First-principles data

compound; symmetry; method; result
RbLiOs2O6; P-31m; r2SCAN; "ρ 6.05 g/cm3; energy of cohesion 5.00 eV per atom"
SnMo6Se2S6; R-3; r2SCAN; "ρ 5.93 g/cm3; energy of cohesion 4.65 eV per atom; Fermi-level density of states 0.624 per eV per atom"